Calculated properties

formula & case & functional & remark & result \\
\hline
bare TiN(100) & O atom (in C4H10O3P; bonded to H and P) of reacted BuPO3H2 (split into C4H10O3P (on Ti) and H (on Ti)), coverage 0.56 per nm² & r2SCAN ΔSCF on r2SCAN+rVV10 geometries & its lab check passed, but had no case like this; other products may be lower; the hole is probably overscreened in this small cell & core-level O 1s binding energy (from the Fermi level, calibrated to one measured line) 532.52 eV \\
a single W adatom on Ru(0001) with Zr in a quarter of its top layer & - & transition-state theory on PBEsol with r2SCAN+rVV10's prefactor & not checked against measurements; the added element's arrangement is assumed & rate per path of hopping in the easiest direction (25 °C) 4.1e-29 s⁻¹; rate per path of hopping in the easiest direction (100 °C) 6.9e-21 s⁻¹; rate per path of hopping in the easiest direction (250 °C) 1.7e-11 s⁻¹; rate per path of hopping in the easiest direction (400 °C) 2.7e-06 s⁻¹ \\